1. orthorhombic Au1 Sc2 (No. 62), (210) slab: DFT-r2SCAN γ$_{surf}$ 1.46 J/m^2
2. stannite Cu2CdSiTe4 (I-42m), (001) surface: DFT-r2SCAN (remark: may be polar) γ$_{surf}$ 0.84 J/m^2
3. CuNi3O4 (Cmmm), (201) surface: r2SCAN+U γ$_{surf}$ 1.13 J/m^2
4. cubic Al1 Hf2 Nb1 (No. 225), (110) slab: DFT-r2SCAN γ$_{surf}$ 1.97 J/m^2
5. GdCoAl4 (Cmcm), (150) surface: DFT-r2SCAN γ$_{surf}$ 1.57 J/m^2
6. triclinic Li2 Sb1 Se3 (No. 2), (010) slab: DFT-r2SCAN γ$_{surf}$ 0.19 J/m^2
7. Sr2Cu6P5 (I4/mmm), (105) surface: DFT-r2SCAN γ$_{surf}$ 0.68 J/m^2
8. tetragonal Ag1 Cs2 F6 (No. 139), (112) slab: DFT-r2SCAN γ$_{surf}$ 0.15 J/m^2